DFT results

* interstitial O atom near the interface of Al<sub>2</sub>O<sub>3</sub> with GaN(0001), 5.1 Å into the amorphous Al2O3 from interface 2, the N face, (000-1), of GaN against Al2O3, bonded to 2 Al + 1 O at charge 0, bonded to 3 Al at charge -2: HISS (remark: one site in one model; the same calculation in HSE06 missed its lab check) energy of the 0/-2 transition level relative to the valence-band edge of GaN 1.58 eV
* a Ga dangling bond (backed by three N) with Si in place of the Ga near the interface of HfO2 on GaN(0001), 0.7 Å into the GaN from interface 1, the Ga face, (0001), of GaN against HfO2: TASK (remark: one site in one model; the same calculation in HSE06 missed its lab check) energy of the +2/+1 transition level relative to the valence-band edge of GaN 1.56 eV, energy of the +1/0 transition level relative to the valence-band edge of GaN 2.45 eV
* V_N near the Si<sub>3</sub>N<sub>4</sub>/GaN interface on the polar faces of GaN, 2.2 Å into the amorphous Si3N4 from interface 2, the N face, (000-1), of GaN against Si3N4, at a site bonded to 3 Si: HSE06 (remark: one site in one model; a metastable level; a nearby site is lower; a lower state of another sort isn't counted; its rebonding leaves an atom further out short of a bond; not converged with the cell's size; this method missed its lab check) energy of the +3/+2 transition level relative to the valence-band edge of GaN 1.72 eV, depth of the (+3/+2) level below the GaN conduction band minimum 1.49 eV, (+3/+2) charge transition level above the a-Si<sub>3</sub>N<sub>4</sub> VBM 1.37 eV, trap level (+3/+2) below E<sub>C</sub> of a-Si<sub>3</sub>N<sub>4</sub> 3.08 eV
* near-interfacial oxygen vacancy in the SiO<sub>2</sub>/GaN(1-100) system, 4.5 Å into the amorphous SiO2 from interface 1, at a site bonded to 2 Si: HSE06 (remark: one site in one model; not converged with the cell's size; this method missed its lab check) energy of the +2/0 transition level relative to the valence-band edge of GaN 0.92 eV, depth of the (+2/0) level below the GaN conduction band minimum 2.29 eV, (+2/0) charge transition level above the a-SiO<sub>2</sub> VBM 1.96 eV, trap level (+2/0) below E<sub>C</sub> of a-SiO<sub>2</sub> 5.51 eV
* near-interfacial oxygen vacancy in the Al<sub>2</sub>SiO<sub>5</sub>/GaN(0001) system, 4.8 Å into the amorphous Al2SiO5 from interface 2, the N face, (000-1), of GaN against Al2SiO5, at a site bonded to 3 Al: r²SCAN (remark: one site in one model; one charge is only metastable; not converged with the cell's size; the same calculation in HSE06 missed its lab check) energy of the +1/0 transition level relative to the valence-band edge of GaN 2.46 eV
* N vacancy near the interface of pseudomorphic Al<sub>0.5</sub>Ga<sub>0.5</sub>N on GaN(0001), 6.1 Å into the GaN from interface 2, the N face, (000-1), of GaN against Al0.5Ga0.5N, at a site bonded to 4 Ga: TASK (remark: one site in one model; a metastable level in HSE06; the same calculation in HSE06 missed its lab check) energy of the +3/+2 transition level relative to the valence-band edge of GaN 0.06 eV